Hf4InPtN2 (P-6m2) was studied in GGA-PBEsol, where its lowest zone-centre optic mode frequency (negative when imaginary) equals 49.57 cm^-1. VS2 (P63/mmc) was studied in rVV10, where its lowest zone-centre optic mode frequency (negative when imaginary) equals 25.71 cm^-1. MoP2 (C2/m) (+3% biaxial strain in the (001) plane) was studied in r²SCAN, where its lowest zone-centre optic mode frequency (negative when imaginary) equals 170.6 cm^-1. Within r²SCAN, scandium aluminum fluoride (Sc₂AlF₉) (P3̄m1) (-2.4% biaxial strain in the (0001) plane) is found to have a lowest zone-centre optic mode frequency (negative when imaginary) of -47.23 cm^-1, a mean high-frequency relative permittivity of 2.051, a long-wavelength index of refraction (isotropic average) of 1.432 and a birefringence (ne − no) of 0.021.